DFT results

Calculations on cubic InNi4Sc in #216 with r2SCAN yield an interband ε2 (3 eV) of 13 and an interband ε2 (5 eV) of 9.3.

With r2SCAN, we obtain for monoclinic Sn4Ag2Ba3 in #12 an interband ε2 (0.5 eV) of 16, an interband ε2 (0.75 eV) of 19, an interband ε2 (1 eV) of 13, an interband ε2 (1.25 eV) of 13, an interband ε2 (1.5 eV) of 15 and an interband ε2 (2 eV) of 13.

With r2SCAN, we obtain for Y3Ir3Ga in Cmcm an interband ε2 (3 eV) of 13 and an interband ε2 (5 eV) of 8.0.

Calculations on monoclinic Au2Pd2Mg3 in #12 with r2SCAN yield an interband ε2 (0.5 eV) of 55, an interband ε2 (0.75 eV) of 41, an interband ε2 (1 eV) of 39, an interband ε2 (1.25 eV) of 19, an interband ε2 (1.5 eV) of 13 and an interband ε2 (2 eV) of 9.4.

With r2SCAN, we obtain for Sc2Fe3Co in P63/mmc an interband ε2 (0.5 eV) of 48, an interband ε2 (0.75 eV) of 63, an interband ε2 (1 eV) of 42, an interband ε2 (1.25 eV) of 39, an interband ε2 (1.5 eV) of 34 and an interband ε2 (2 eV) of 18.

With r2SCAN, we obtain for tetragonal AlNi4Ti3 in #123 an interband ε2 (0.5 eV) of 73, an interband ε2 (0.75 eV) of 37, an interband ε2 (1 eV) of 23, an interband ε2 (1.25 eV) of 13, an interband ε2 (1.5 eV) of 11 and an interband ε2 (2 eV) of 13.

Calculations on monoclinic Ir2Rh4W in #12 with r2SCAN yield an interband ε2 (3 eV) of 24 and an interband ε2 (5 eV) of 6.6.

With r2SCAN+U, we obtain for cubic SnFeBa2O6 in #225 an interband ε2 (0.5 eV) of 20, an interband ε2 (0.75 eV) of 14, an interband ε2 (1 eV) of 7.2, an interband ε2 (1.25 eV) of 3.5, an interband ε2 (1.5 eV) of 3.1 and an interband ε2 (2 eV) of 0.78.

Calculations on Ag5AuZn6 in Cmmm with r2SCAN yield an interband ε2 (3 eV) of 10 and an interband ε2 (5 eV) of 3.1.

With r2SCAN, we obtain for monoclinic Cu2PdY2 in #12 an interband ε2 (3 eV) of 9.9 and an interband ε2 (5 eV) of 5.3.

With r2SCAN+rVV10, we obtain for monoclinic germanium ditelluride in #15 an interband ε2 (0.5 eV) of 2.3, an interband ε2 (0.75 eV) of 2.2, an interband ε2 (1 eV) of 3.6, an interband ε2 (1.25 eV) of 6.5, an interband ε2 (1.5 eV) of 8.4 and an interband ε2 (2 eV) of 7.5.

With r2SCAN+rVV10, we obtain for monoclinic Hg2AsF6 in #12 an interband ε2 (3 eV) of 0.05 and an interband ε2 (5 eV) of 0.55.

Calculations on hexagonal Sn3Ir2RuMg3 in #189 with r2SCAN yield an interband ε2 (3 eV) of 8.1 and an interband ε2 (5 eV) of 9.4.

With r2SCAN, we obtain for trigonal Zn2AuMg6 in #164 an interband ε2 (3 eV) of 5.4 and an interband ε2 (5 eV) of 1.3.

Calculations on monoclinic Sc6SbP3S2 in #12 with r2SCAN yield an interband ε2 (0.5 eV) of 7.9, an interband ε2 (0.75 eV) of 4.5, an interband ε2 (1 eV) of 4.5, an interband ε2 (1.25 eV) of 5.7, an interband ε2 (1.5 eV) of 6.6 and an interband ε2 (2 eV) of 7.5.

Calculations on Ti3B4 in Immm with r2SCAN yield an interband ε2 (3 eV) of 16 and an interband ε2 (5 eV) of 8.4.

With r2SCAN, we obtain for orthorhombic GaTb in #63 an interband ε2 (3 eV) of 10 and an interband ε2 (5 eV) of 12.

Calculations on MgTiRhIn in P4mm with r2SCAN yield an interband ε2 (3 eV) of 25 and an interband ε2 (5 eV) of 7.4.

Calculations on hexagonal ZnTi4GeC2 in #187 with r2SCAN yield an interband ε2 (3 eV) of 12 and an interband ε2 (5 eV) of 11.

With r2SCAN, we obtain for monoclinic Y6As3PS2 in #12 an interband ε2 (3 eV) of 7.4 and an interband ε2 (5 eV) of 8.2.

Calculations on Ca3Ni6SiB2 in R-3m with r2SCAN yield an interband ε2 (3 eV) of 7.7 and an interband ε2 (5 eV) of 6.6.

Calculations on rhombohedral AuPd2W in #166 with r2SCAN yield an interband ε2 (3 eV) of 16 and an interband ε2 (5 eV) of 7.7.

Calculations on monoclinic CrMnS4 in #10 with r2SCAN+rVV10 yield an interband ε2 (0.5 eV) of 20, an interband ε2 (0.75 eV) of 14, an interband ε2 (1 eV) of 11, an interband ε2 (1.25 eV) of 12, an interband ε2 (1.5 eV) of 7.7 and an interband ε2 (2 eV) of 7.7.

Calculations on tetragonal Ga3Pd4La2Ca in #115 with r2SCAN yield an interband ε2 (3 eV) of 10 and an interband ε2 (5 eV) of 5.7.

With r2SCAN, we obtain for cubic ZnNi2Ge in #225 an interband ε2 (0.5 eV) of 6.1, an interband ε2 (0.75 eV) of 2.6, an interband ε2 (1 eV) of 2.7, an interband ε2 (1.25 eV) of 4.5, an interband ε2 (1.5 eV) of 5.9 and an interband ε2 (2 eV) of 8.8.

Calculations on La2PtSi in Amm2 with r2SCAN yield an interband ε2 (0.5 eV) of 37, an interband ε2 (0.75 eV) of 45, an interband ε2 (1 eV) of 26, an interband ε2 (1.25 eV) of 32, an interband ε2 (1.5 eV) of 25 and an interband ε2 (2 eV) of 18.

Calculations on orthorhombic Rh5Ca2Ge4 in #69 with r2SCAN yield an interband ε2 (0.5 eV) of 56, an interband ε2 (0.75 eV) of 39, an interband ε2 (1 eV) of 31, an interband ε2 (1.25 eV) of 22, an interband ε2 (1.5 eV) of 17 and an interband ε2 (2 eV) of 13.

With r2SCAN, we obtain for tetragonal ZnCo2V in #123 an interband ε2 (3 eV) of 27 and an interband ε2 (5 eV) of 7.9.

Calculations on monoclinic SnIn4 in #12 with r2SCAN yield an interband ε2 (0.5 eV) of 134, an interband ε2 (0.75 eV) of 59, an interband ε2 (1 eV) of 50, an interband ε2 (1.25 eV) of 39, an interband ε2 (1.5 eV) of 36 and an interband ε2 (2 eV) of 20.

Calculations on monoclinic tantalum trisulfide in #11 with r2SCAN+rVV10 yield an interband ε2 (3 eV) of 3.3 and an interband ε2 (5 eV) of 14.

With r2SCAN, we obtain for orthorhombic Al4AgPtSr2 in #38 an interband ε2 (0.5 eV) of 57, an interband ε2 (0.75 eV) of 45, an interband ε2 (1 eV) of 24, an interband ε2 (1.25 eV) of 17, an interband ε2 (1.5 eV) of 17 and an interband ε2 (2 eV) of 9.6.

Calculations on monoclinic Al2GaAg in #15 with r2SCAN yield an interband ε2 (3 eV) of 12 and an interband ε2 (5 eV) of 2.6.